{"formula": "HgLa2S2Br4", "sg": "C2/m", "case": "temperature: 300", "xc": "Boltzmann equation in PET-MAD, on a structure that the potential relaxed and DFT didn't", "off-diagonal share of the lattice thermal conductivity at 300 K in an MLIP-based BTE calculation [%]": 6, "MLIP-BTE ratio of four-phonon to total scattering for heat-conducting modes at T = 300 K [%]": 9, "phonon mean-free-path at a normalised accumulated thermal conductivity of 0.5 at 300 K (Peierls–Boltzmann equation, ML interatomic potential) [nm]": 16.9}
{"formula": "VLaO4", "sg": "P2_1/c", "case": "temperature: 300", "xc": "Boltzmann equation in PET-MAD, on a structure that the potential relaxed and DFT didn't", "off-diagonal share of the lattice thermal conductivity at 300 K in an MLIP-based BTE calculation [%]": 22, "MLIP-BTE ratio of four-phonon to total scattering for heat-conducting modes at T = 300 K [%]": 7, "phonon mean-free-path at a normalised accumulated thermal conductivity of 0.5 at 300 K (Peierls–Boltzmann equation, ML interatomic potential) [nm]": 7.2}
{"formula": "CdNaSb", "sg": "Pnma", "case": "temperature: 300", "xc": "Boltzmann equation in PET-MAD, on a structure that the potential relaxed and DFT didn't", "off-diagonal share of the lattice thermal conductivity at 300 K in an MLIP-based BTE calculation [%]": 14, "MLIP-BTE ratio of four-phonon to total scattering for heat-conducting modes at T = 300 K [%]": 11, "phonon mean-free-path at a normalised accumulated thermal conductivity of 0.5 at 300 K (Peierls–Boltzmann equation, ML interatomic potential) [nm]": 19.1}
{"formula": "RhPS", "sg": "P2_13", "case": "temperature: 300", "xc": "Boltzmann equation in PET-MAD, on a structure that the potential relaxed and DFT didn't", "off-diagonal share of the lattice thermal conductivity at 300 K in an MLIP-based BTE calculation [%]": 0.0, "MLIP-BTE ratio of four-phonon to total scattering for heat-conducting modes at T = 300 K [%]": 2, "phonon mean-free-path at a normalised accumulated thermal conductivity of 0.5 at 300 K (Peierls–Boltzmann equation, ML interatomic potential) [nm]": 189.9}
{"formula": "Al3Os2Fe4Ta3", "sg": "I4/mmm", "case": "temperature: 300", "xc": "Boltzmann equation in PET-OMat, on a structure that the potential relaxed and DFT didn't", "off-diagonal share of the lattice thermal conductivity at 300 K in an MLIP-based BTE calculation [%]": 1, "MLIP-BTE ratio of four-phonon to total scattering for heat-conducting modes at T = 300 K [%]": 2, "phonon mean-free-path at a normalised accumulated thermal conductivity of 0.5 at 300 K (Peierls–Boltzmann equation, ML interatomic potential) [nm]": 140.4}
{"formula": "CdCsP", "sg": "P4/nmm", "case": "temperature: 300", "xc": "Boltzmann equation in PET-MAD, on a structure that the potential relaxed and DFT didn't", "off-diagonal share of the lattice thermal conductivity at 300 K in an MLIP-based BTE calculation [%]": 3, "MLIP-BTE ratio of four-phonon to total scattering for heat-conducting modes at T = 300 K [%]": 17, "phonon mean-free-path at a normalised accumulated thermal conductivity of 0.5 at 300 K (Peierls–Boltzmann equation, ML interatomic potential) [nm]": 13.8}
{"formula": "CuYO2", "sg": "P6_3/mmc", "case": "temperature: 300", "xc": "Boltzmann equation in PET-MAD, on a structure that the potential relaxed and DFT didn't", "off-diagonal share of the lattice thermal conductivity at 300 K in an MLIP-based BTE calculation [%]": 0.0, "MLIP-BTE ratio of four-phonon to total scattering for heat-conducting modes at T = 300 K [%]": 9, "phonon mean-free-path at a normalised accumulated thermal conductivity of 0.5 at 300 K (Peierls–Boltzmann equation, ML interatomic potential) [nm]": 183.8}
{"formula": "La2GeI2", "sg": "P-3m1", "case": "temperature: 300", "xc": "Boltzmann equation in PET-MAD, on a structure that the potential relaxed and DFT didn't", "off-diagonal share of the lattice thermal conductivity at 300 K in an MLIP-based BTE calculation [%]": 1, "MLIP-BTE ratio of four-phonon to total scattering for heat-conducting modes at T = 300 K [%]": 8, "phonon mean-free-path at a normalised accumulated thermal conductivity of 0.5 at 300 K (Peierls–Boltzmann equation, ML interatomic potential) [nm]": 42.7}
{"formula": "SnInBaP2", "sg": "P-3m1", "case": "temperature: 300", "xc": "Boltzmann equation in PET-MAD, on a structure that the potential relaxed and DFT didn't", "off-diagonal share of the lattice thermal conductivity at 300 K in an MLIP-based BTE calculation [%]": 2, "MLIP-BTE ratio of four-phonon to total scattering for heat-conducting modes at T = 300 K [%]": 13, "phonon mean-free-path at a normalised accumulated thermal conductivity of 0.5 at 300 K (Peierls–Boltzmann equation, ML interatomic potential) [nm]": 37.2}
{"formula": "CuCa2PS", "sg": "P6_3/mmc", "case": "temperature: 300", "xc": "Boltzmann equation in PET-MAD, on a structure that the potential relaxed and DFT didn't", "off-diagonal share of the lattice thermal conductivity at 300 K in an MLIP-based BTE calculation [%]": 2, "MLIP-BTE ratio of four-phonon to total scattering for heat-conducting modes at T = 300 K [%]": 7, "phonon mean-free-path at a normalised accumulated thermal conductivity of 0.5 at 300 K (Peierls–Boltzmann equation, ML interatomic potential) [nm]": 23.8}
{"formula": "SrAs", "sg": "P-62m", "case": "temperature: 300, grain: 50", "xc": "Boltzmann equation in PET-MAD, on a structure that the potential relaxed and DFT didn't", "off-diagonal share of the lattice thermal conductivity at 300 K in an MLIP-based BTE calculation [%]": 7, "MLIP-BTE ratio of four-phonon to total scattering for heat-conducting modes at T = 300 K [%]": 7, "phonon mean-free-path at a normalised accumulated thermal conductivity of 0.5 at 300 K (Peierls–Boltzmann equation, ML interatomic potential) [nm]": 21.5, "κ_l,avg (grain size 50 nm, 300 K, MLIP-BTE) [W m⁻¹ K⁻¹]": 2.21}
{"formula": "AlTaO4", "sg": "C2/m", "case": "temperature: 300", "xc": "Boltzmann equation in PET-MAD, on a structure that the potential relaxed and DFT didn't", "off-diagonal share of the lattice thermal conductivity at 300 K in an MLIP-based BTE calculation [%]": 2, "MLIP-BTE ratio of four-phonon to total scattering for heat-conducting modes at T = 300 K [%]": 3, "phonon mean-free-path at a normalised accumulated thermal conductivity of 0.5 at 300 K (Peierls–Boltzmann equation, ML interatomic potential) [nm]": 72.3}
{"formula": "UK2O4", "sg": "Pbam", "case": "temperature: 300", "xc": "Boltzmann equation in PET-OMat, on a structure that the potential relaxed and DFT didn't", "off-diagonal share of the lattice thermal conductivity at 300 K in an MLIP-based BTE calculation [%]": 6, "MLIP-BTE ratio of four-phonon to total scattering for heat-conducting modes at T = 300 K [%]": 9, "phonon mean-free-path at a normalised accumulated thermal conductivity of 0.5 at 300 K (Peierls–Boltzmann equation, ML interatomic potential) [nm]": 9.1}
{"formula": "CdSrNa2Sb2", "sg": "Pmc2_1", "case": "temperature: 300", "xc": "Boltzmann equation in PET-OMat, on a structure that the potential relaxed and DFT didn't", "off-diagonal share of the lattice thermal conductivity at 300 K in an MLIP-based BTE calculation [%]": 25, "MLIP-BTE ratio of four-phonon to total scattering for heat-conducting modes at T = 300 K [%]": 15, "phonon mean-free-path at a normalised accumulated thermal conductivity of 0.5 at 300 K (Peierls–Boltzmann equation, ML interatomic potential) [nm]": 7.6}
{"formula": "YNaAs4O12", "sg": "P-31m", "case": "temperature: 300", "xc": "Boltzmann equation in PET-MAD, on a structure that the potential relaxed and DFT didn't", "off-diagonal share of the lattice thermal conductivity at 300 K in an MLIP-based BTE calculation [%]": 5, "MLIP-BTE ratio of four-phonon to total scattering for heat-conducting modes at T = 300 K [%]": 4, "phonon mean-free-path at a normalised accumulated thermal conductivity of 0.5 at 300 K (Peierls–Boltzmann equation, ML interatomic potential) [nm]": 21.5}
{"formula": "Ca6HgSI6Cl6", "sg": "R-3", "case": "temperature: 300", "xc": "Boltzmann equation in PET-MAD, on a structure that the potential relaxed and DFT didn't", "off-diagonal share of the lattice thermal conductivity at 300 K in an MLIP-based BTE calculation [%]": 36, "MLIP-BTE ratio of four-phonon to total scattering for heat-conducting modes at T = 300 K [%]": 10, "phonon mean-free-path at a normalised accumulated thermal conductivity of 0.5 at 300 K (Peierls–Boltzmann equation, ML interatomic potential) [nm]": 14.2}